Calculated properties

We ran optB88-vdW//rev-vdW-DF2 on Al(CH3)2Cl* + TaCl5* → Al(CH3)2Cl2* + TaCl4* on Al3Ta(110) (Al termination) (remark: the same calculation in rev-vdW-DF2 missed its lab check; further bonds break past the saddle) and found that its transition-state energy relative to the separately adsorbed reactants is 0.49 eV. We ran PBE0-D3(BJ)//ωB97X-D3(BJ) on the gas-phase dissociative electron attachment e⁻ + SnEt2Cl → SnEt2⁻ + Cl (remark: not checked against measurements) and found that its minimum energy thermochemically required for the reaction at 0 K is 2.30 eV. When gamma-CuTi (P4/nmm, no. 129) is calculated with RPBE + Boltzmann transport (remark: the same calculation in r2SCAN missed its lab check), the electrical resistivity due to phonon scattering at 373 K, current along a is 22.2 micro-ohm cm, the c-axis phonon-limited resistivity at 373 K is 31.1 micro-ohm cm and the phonon-limited electrical resistivity at 373 K, averaged over directions is 24.5 micro-ohm cm. We ran B2GP-PLYP-D3(BJ)//ωB97X-D3(BJ) on cleavage of the WH2–H bond in gas-phase WH3 (remark: not checked against measurements) and found that its D_0 is 2.86 eV. We ran r²SCAN on monoclinic (P21/c) Hf0.5Zr0.5O2 with Dy on 6.25% of the cation sites and compensating vacancies on 1.56% of the O sites (stress-free, one quasi-random Hf15Zr15Dy2O63 cell) (remark: not checked against measurements) and found that its average high-frequency dielectric constant ε_∞ is 4.62. When the reaction Zr* + pyridine(g) → Zr(py)* (py = pyridine) at the added Zr atom (originally bonded to 6 F) on β-ZrF4(100) carrying one extra ZrF4 formula unit (periodic surface cell, 1.54 nm² in area) is calculated with rev-vdW-DF2//r2SCAN+rVV10 (remark: not checked against measurements), the reaction energy of the ligand uptake step is -1.65 eV. When the reaction [C2H5O]* + Ru(tmm)(CO)3 → [C2H5O]Ru(tmm)(CO)2* + CO (Ru(tmm)(CO)3 = tricarbonyl(trimethylenemethane)ruthenium) at a full inhibitor layer of ethanol (bound by EtOH + OH* → C2H5O* + H2O; 4.1 per nm²) on a-TiO2 (4.1 OH/nm²) (supercell area 1.46 nm², p_gas = 10 Pa) is calculated with transition-state theory on optB88-vdW//r2SCAN+rVV10 (remark: not checked against measurements; an unconfirmed saddle; one patch of a glass that a learned potential made; the separated products may be too high; with estimated vibrations), the base-10 logarithm of the per-site net rate in s⁻¹ at 150 °C, assuming no competing reactions is -10.6, the base-10 logarithm of the per-site net rate in s⁻¹ at 250 °C, assuming no competing reactions is -8.7 and the base-10 logarithm of the per-site net rate in s⁻¹ at 350 °C, assuming no competing reactions is -7.5. When thermal ALD of Mo on Mo(110) from Mo(C6H6)(CO)3, then chd (doses: 10 Pa for 2 s then 100 Pa for 10 s, with 5 s purges, chd: 1,3-cyclohexadiene) is calculated with a mean-field microkinetic model on RPBE//rev-vdW-DF2 (worse than guessing on published processes) (remark: this model missed its lab check; the model has no sink for the precursor's carbon, so any that stays limits growth; self-limited growth, with solid Mo2C favoured; growth that counts as self-limited may still rise with the dose), the net growth per cycle (GPC) of Mo at 200 °C is 19 atoms/nm². We ran ωB97M-V/SMD//B3LYP-D4 with 12 explicit outer waters on [Sb(C2H4NO2)(OH)3]- in aqueous media (seesaw, singlet, ligand bound by 1 amine N; ligand, in any protonation state: glycinate) and found that its total IAO charge of the explicit outer hydration shell is -0.46 e. We ran ωB97M-V//ωB97X-D3(BJ) on the gas-phase dissociation SnMe(OMe)2⁺ → SnMe(OMe) + OCH3⁺ (rearranged) (remark: not checked against measurements) and found that its dissociation energy D_0 is 1.93 eV. We ran rev-vdW-DF2 on Al(CH3CH(CH2)CH3)2(dmap) adsorbed on Al-terminated θ-CuAl2(001) (dmap: 1-dimethylamino-2-propoxide) and found that its C–O bond length in the adsorbate is 1.45 Å and its length of the longest C-N bond within the adsorbed species is 1.49 Å. We ran ωB97M-V/SMD//B3LYP-D4 with no outer waters on the aqueous half-reaction [Pd(OH)5(H2O)]⁻ + 2 H⁺ + 2 e⁻ ⇌ [Pd(OH)3(H2O)]⁻ + 2 H2O (remark: this method missed its lab check; the method's mean absolute error on like measurements is 0.49 V) and found that its E° vs SHE is 1.54 V. When Rh(Me-amd)(CO) + HCl → RhH(Me-amd)Cl(CO) (oxidative addition, gas phase) (Me-amd: N,N'-dimethylacetamidinate) is calculated with ωB97X-D3(BJ), the Rh Hirshfeld charge (first reactant) is 0.21 e, the Cl–H bond length (reacting bond, second reactant) is 1.28 Å, the Cl–H Mayer bond order in the second reactant (reacting bond) is 0.99 and the Hirshfeld partial charge on the Cl atom of the second reactant is -0.13 e. When the reaction Al(CH3)(Cp)* → Al(Cp)* + CH3* on Al/Rh-terminated RhAl(110) is calculated with RPBE//rev-vdW-DF2, the intrinsic activation energy of the surface step, from the adsorbed reactant is 0.77 eV. When the reaction H2(g) → H* + H* (dissociative adsorption; H goes to the In adatom and H to the In rest atom) at an adatom and the nearest rest atom (bare In and bare In) on clean InN(0001) surface with indium adatoms in a (2×2) arrangement (slab model with a 1.30 nm² lateral cell) is calculated with HSE06-D3(BJ)//r2SCAN+rVV10 (remark: not checked against measurements), the pre-reaction adsorption energy, negative when bound is -0.16 eV. We ran RPBE//r2SCAN+rVV10 on the removal of one surface atom as CuCl(g) on initially unpassivated copper (111) surface with chlorine adsorbed to an areal density of 18.2 atoms/nm² (periodic surface cell, 0.66 nm² in area) (remark: not checked against measurements; a rebuilt layer, which a real surface needn't reach; an upper bound; r2SCAN+rVV10's magnetism here may be an artefact) and found that its E_removal (easiest site found, any ligands from the surface) is 1.32 eV. We ran LAK + Boltzmann transport with a constant mean free path on Ca2Zn3Sn6 (Cmcm) (r2SCAN structure, axes c < a < b) (remark: not checked against measurements) and found that its orbital MR (B ⊥ I, Bλ = 100 T nm, three-axis average) is 9.4 %, its orbital MR (B ⊥ I, Bλ = 1000 T nm, three-axis average) is 180 %, its orbital contribution to the longitudinal magnetoresistance at Bλ = 100 T nm, averaged over x, y and z is 4.3 % and its orbital contribution to the longitudinal magnetoresistance at Bλ = 1000 T nm, averaged over x, y and z is 55 %. We ran PBEsol on HSE06 geometries on a Si dangling bond (backed by three Si, a model of the Pb1 centre) (charge -1; 0.9 Å into the Si from the interface; nearest its centre are Si at 0.0 Å, Si at 2.4 Å and Si at 2.4 Å) in a stack of SiO2 on Si(001) (model 2) (remark: atoms' shifts narrowly missed their lab check; one small model of the interface) and found that its initial-state ΔBE(O 1s) due to the defect (single atom, lower ΔBE of 2 site types 3.4 Å from defect center) is -0.60 eV, its initial-state contribution to the defect-induced O 1s binding-energy shift ΔE_B of an individual atom 3.4 Å from the defect center (algebraically higher of 2 distinct shifts at that distance) is -0.38 eV, its defect-induced ΔE_B(O 1s) (initial state, averaged over 2 atoms 3.5 Å from the defect center) is -0.49 eV, its defect-induced Si 2p core-level binding-energy shift without final-state effects, for an individual atom 3.7 Å from the defect centre is -0.32 eV, its defect-induced ΔE_B(Si 2p) (initial state, averaged over 2 atoms 3.8 Å from the defect center) is -0.39 eV and its initial-state ΔBE(Si 2p) due to the defect (single atom, lower ΔBE of 2 site types 3.9 Å from defect center) is -0.44 eV. We ran PBEsol on rescaled r2SCAN geometries on S trapped at a vacancy of Ni in NiSi (Pnma, no. 62) (S neighboring 4 Si and 1 Ni, vacancy creation included, reference states: S2(g) for added S, elemental nickel for removed Ni) (remark: not checked against measurements) and found that its solution energy without ZPE correction is 2.55 eV and its E_sol incl. r2SCAN ZPE is 2.58 eV. We ran r2SCAN+rVV10 on the etch step (*O)SiF3 + CH3F(g) → *OCH3 + SiF4(g) (CH3F breaking the last Si-O back bond; once the site has reacted with 1 HF) on a-SiO2 with 4.1 F atoms/nm² (four-coordinate Si site, Si-F = 1.56/1.57/1.57 Å and Si-O = 1.61 Å in the initial state, 1.61 Å bond dissociates, 1.45 nm² periodic cell) (remark: not checked against measurements; one patch of a glass that a learned potential made; one site of one small amorphous model; the surface is metastable, as it has a lower form) and found that its initial-state adsorption energy E_ad (negative for binding) is -0.22 eV, its overall reaction energy (isolated reactants to isolated products) is -0.05 eV, its ΔE on going from isolated reactants to isolated products at the preferred site among those tested is -0.27 eV and its reaction energy from separated reactants to adsorbed products is -0.46 eV. We ran ωB97M-V//ωB97X-D3(BJ) on the breakup of the free negative ion CCl2Br⁻ into CCl2⁻ and Br fragments (remark: not checked against measurements) and found that its dissociation energy D_0 is 2.69 eV. We ran r²SCAN on an intact O2 molecule in the interstitial space of amorphous In–Ga–Zn oxide (In/Ga/Zn = 2/1/3) (at a site beside a void where it rests at charge 0 as a triplet O2 molecule, with O bonded to Zn at 2.32 Å, and O bonded to Zn at 2.35 Å, Fermi level at the conduction band minimum, against O2 gas) (remark: a learned potential made the glass; not checked against measurements, and a related check on crystals missed; without dispersion; one site in one model) and found that its ΔE_f (charge -1) is 0.86 eV and its ΔE_f (charge -2) is 0.13 eV. When the reaction [C6H4N3]* + Mo(CO)6 → [C6H4N3]Mo(CO)5* + CO at a full inhibitor layer of benzotriazole (bound by benzotriazole + OH* → C6H4N3* + H2O; 3.6 per nm²), less one molecule per cell, on a-Al2O3 (7.2 OH/nm²) (1.11 nm² of surface per supercell) is calculated with ωB97M-V//r2SCAN+rVV10 (remark: not checked against measurements; one patch of a glass that a learned potential made; the slab has a lower form), the reaction energy before product desorption, relative to the separated reactants is -0.43 eV and the overall reaction energy, separated reactants to separated products is -0.22 eV. We ran r²SCAN on substitutional scandium in Si (total magnetization (μB): 0 for q = +1, 1 for q = 0, metastable minimum for q = +1) (remark: one charge would lose its carrier to a band; such energies were too low in their lab check) and found that its E_em for electron capture at q = +1 (vertical, if radiative) is 0.72 eV and its vertical absorption energy for exciting a valence band electron to the defect at charge +1 is 0.05 eV.